{"formula": "CuCo", "sg": "C2/m", "case": "(100) slab, 4.1 Å slab", "xc": "DFT-PBE", "WF [eV]": 4.76}
{"formula": "SiGeO4", "sg": "Cmmm", "case": "neutral Ge vacancy, 24-atom cell, from the pure elements", "xc": "PBEsol+D3", "remark": "doubtful: it includes the strain energy of another functional's geometry", "defect formation energy [eV]": 10.41}
{"formula": "Zn₂Mg₅O₇", "sg": "C2/m", "case": "neutral vacancy on the oxygen sublattice (next to 5 Mg and 1 Zn), cell size N_atoms = 56", "xc": "DFT (r2SCAN)", "average outward displacement of the defect's nearest neighbors [Å]": -0.016, "greatest distance moved by any host atom [Å]": 0.471}
{"formula": "Al₉Ir₂", "sg": "P2₁/c", "case": "(001) slab, 8.7 Å slab", "xc": "DFT-PBE", "surface energy [J m⁻²]": 1.58}
{"formula": "VScSiGe", "sg": "Pmc2₁", "xc": "PET-OMAD-S (machine-learned potential)", "remark": "without LO-TO splitting", "highest-frequency Γ mode without LO–TO splitting [cm⁻¹]": 425}
{"formula": "β-Ga₂O₃", "case": "(100) slab, 11.8 Å slab", "xc": "DFT (LDA)", "IP [eV]": 7.30}
{"formula": "Sn2Si2S2TeSe5", "case": "sheet", "xc": "DFT-PBEsol", "average nearest-neighbour interatomic distance [Å]": 2.458, "separation of the outermost nuclei along the surface normal [Å]": 3.246, "unit-cell edge length a [Å]": 7.105, "cell length b [Å]": 12.82, "mean interatomic distance between selenium and its 3 nearest neighbouring atoms [Å]": 2.580, "mean interatomic distance between tellurium and its 3 nearest neighbouring atoms [Å]": 2.811}
{"formula": "CaSrC₂O₆", "sg": "Pmc2₁", "xc": "DFT-PBEsol", "remark": "doubtful: it includes the strain energy of another functional's geometry", "formation energy [eV atom⁻¹]": -2.37}